## C9H7P3 (space group P-1)
HSE06+D3(BJ) results
heat of formation: 0.32 eV atom⁻¹

## NbTiMoCo (space group P4mm)
RPA@PBEsol results
remark: doubtful: it includes the strain energy of another functional's geometry
heat of formation: -0.13 eV atom⁻¹

## TaSeS (space group R3m), R3m order with 25% unlike pairs
mBEEF results
remark: doubtful: it includes the strain energy of another functional's geometry
heat of formation: -0.88 eV atom⁻¹

## Ti5VC6 (space group C2/m)
DFT-PBEsol results
heat of formation: -0.86 eV atom⁻¹

## Ta2TiSi2C5 (space group P3m1), P3m1 order with 30% unlike pairs
PET-OMAD-S (machine-learned potential) results
heat of formation: -0.03 eV atom⁻¹

## BeTl2GeTe4 (space group Fmm2)
PET-OMat-S (machine-learned potential) results
heat of formation: -0.23 eV atom⁻¹

## CaScPb6 (space group P4/mmm)
N12 results
heat of formation: -0.20 eV atom⁻¹

## PuCo2 (space group Fd-3m)
DFT (r2SCAN) results
remark: doubtful: the run may have ended in a false, metastable or unconverged electronic or spin state
heat of formation: 0.09 eV atom⁻¹

## Nb2AlN (space group P6_3/mmc)
r2SCAN+rVV10 results
heat of formation: -0.86 eV atom⁻¹

## Co3Ni5 (space group Pmm2)
DFT-PBEsol results
heat of formation: 0.00 eV atom⁻¹

## Hf4C2AsSe (space group P-6m2)
DFT (LDA) results
remark: doubtful: it includes the strain energy of another functional's geometry
heat of formation: -1.17 eV atom⁻¹

## CaRh2Sn7 (space group I4/mmm)
DFT (r2SCAN) results
heat of formation: -0.35 eV atom⁻¹